According to r2SCAN, hexagonal YS$_3$H$_3$ (No. 176) has a heat of formation of -0.95 eV atom⁻¹.